First-principles data

According to HSE06, a sheet of MoO3 (+1.5% biaxial strain in its plane) has a conduction band minimum below the vacuum level of 6.51 eV.